First-principles data

compound, case, theory, remark, energetically favoured defect charge q throughout the energy gap of 4H-SiC [e]
an O vacancy near the interface of SiO2 on the polar faces of 4H-SiC (model 3), "0.8 Å into the amorphous SiO2 from interface 1, the Si face, (0001), of 4H-SiC against SiO2, at a site bonded to 2 Si", r²SCAN, one site in one model; shallow levels aren't counted, 0.00